Crystal & Space group & System & Functional & Remark & Result \\
\hline
YNbSn & P4/nmm, tetragonal & (100) surface plane, film 6.2 angstroms in thickness & r²SCAN & doubtful & density of states within about 0.2 eV of the Fermi energy 1.147 states/eV per atom \\
TiCoAl & Cmcm, orthorhombic & (001) surface plane, film 8.0 angstroms in thickness & optB86b-vdW & - & density of states within about 0.2 eV of the Fermi energy 0.880 states/eV per atom \\
Zr$_{4}$IrGa & I422, tetragonal & - & PBEsol & - & density of states within about 0.2 eV of the Fermi energy 0.915 states/eV per atom; polycrystalline shear modulus in the Voigt-Reuss-Hill approximation 39.57 GPa; isotropic Young's modulus in the Voigt–Reuss–Hill (VRH) scheme 108.2 GPa; second-order elastic constant C$_{11}$ 195.1 GPa; second-order elastic constant C$_{12}$ 117.5 GPa; second-order elastic constant C$_{13}$ 106.9 GPa \\
ScVSb & Pnma, orthorhombic & (001) surface plane, film 12.6 angstroms in thickness & HISS & - & density of states within about 0.2 eV of the Fermi energy 0.427 states/eV per atom \\
MnNi$_{2}$Cu & I4/mmm, tetragonal & (100) surface plane, film 3.6 angstroms in thickness & HSE06 & - & density of states within about 0.2 eV of the Fermi energy 0.236 states/eV per atom; spin polarization near the Fermi level -1.78 %; maximum local spin moment 4.274 μ_B \\
Hf$_{4}$AuZnC$_{2}$ & P-6m2, hexagonal & (11-20) surface plane, film 8.1 angstroms in thickness & HSE06 & - & density of states within about 0.2 eV of the Fermi energy 0.410 states/eV per atom \\
IrAl6Si2 & P-62m & - & r²SCAN & - & density of states within about 0.2 eV of the Fermi energy 0.182 states/eV per atom \\
CaFeNiSi$_{2}$ & I-4m2, tetragonal & - & HSE06 & - & density of states within about 0.2 eV of the Fermi energy 0.248 states/eV per atom \\